Computed values

According to r2SCAN on HSE06 geometries, Sc on Ga's site next to interstitial N in wurtzite GaN (P63mc) (charge +1, spin 1, about Cs symmetry, nucleus: Ga with 4 N at 1.90 to 1.98 Å, 2.71 Å from the atom with the most spin, mean of 2 alike) has a nuclear quadrupole coupling constant (NQCC) of gallium-69 of 45.0 MHz and a local spin population from Voronoi analysis of 0.036 electrons.
At the PBEsol on HSE06 geometries level, a Ti–O defect pair (Ti_Ga–O_i) in monoclinic gallium sesquioxide (charge 0, spin 1/2, on the Ga site with 6 O at a mean 2.00 Å, about C1 symmetry, nucleus: Ga with 4 O at 1.83 to 1.90 Å, 2.38 Å from the atom with the most spin) (remark: this charge is never the stable one) shows a nuclear quadrupole coupling constant (NQCC) of gallium-69 of 24.0 MHz and a local spin population from Voronoi analysis of -0.003 electrons.